Q: What does r²SCAN give for substitutional Co on the Ni sublattice at the Σ5 (310)/[001] STGB in fluorite NiSi2 (one solute per 0.92 nm² of boundary area) (remark: not checked against measurements; the fracture surfaces are metastable; the cut leaves faces that lie above the crystal's plain ones)?
A: The Rice-Wang embrittlement energy per solute atom, signed negative for embrittlers and positive for cohesion enhancers, solute at its lowest-energy site on either fracture surface is 0.38 eV, the change in ideal work of separation per area, solute in its most stable free-surface site on either side is 0.07 J/m2 and the surface segregation energy from a substitutional site in bulk NiSi2, solute at its most stable site on either fracture surface (negative if bound) is 0.54 eV.

Q: What does RPBE give for P substituting for Si at the coincidence interface of Si-terminated CoSi2(111) with N-terminated wurtzite AlN(000-1) (one solute atom per 1.10 nm², matched at 9:13 surface cells, rotated by 13.9°, AlN strained by 0.7% and 0.7%) (remark: the same calculation in r2SCAN missed its lab check; an idealized interface, with no sites tried inside the AlN; the conductor would break within itself first)?
A: The Rice-Wang embrittlement energy per solute atom, signed negative for embrittlers and positive for cohesion enhancers, solute ending up on the CoSi2 fracture surface is -0.73 eV.